DFT results

AlFeH2O4 (Fdd2, #43) / a study of an altermagnet's splitting in HSE06 (with r2SCAN's k-mesh correction) / mean AM spin splitting at the HSE06 level 0.103 eV
Co2GeMg4O8 (P4/nmm, #129) / a test of r2SCAN+U's magnetic order (no splitting calculated) / mean AM spin splitting at the HSE06 level 0.000 eV
MgMn2Sn2Sr (P4/nmm, #129) / a study of an altermagnet's splitting in HSE06 (with r2SCAN's k-mesh correction) (remark: from a coarse k-mesh) / mean AM spin splitting at the HSE06 level 0.077 eV
Cl2Cu (C2/c, #15) / a study of an altermagnet's splitting in HSE06 (with r2SCAN+rVV10's k-mesh correction) / mean AM spin splitting at the HSE06 level 0.027 eV
Br3TlV (P6_3/mmc, #194) / a test of r2SCAN+U+rVV10's magnetic order (no splitting calculated) / mean AM spin splitting at the HSE06 level 0.000 eV
Sr3NiRu2O9 (C2/c) / a test of r2SCAN's magnetic order (no splitting calculated) / mean AM spin splitting at the HSE06 level 0.000 eV
MgMo2O4 (Fd-3m, #227) / a test of r2SCAN+U's magnetic order (no splitting calculated) / mean AM spin splitting at the HSE06 level 0.000 eV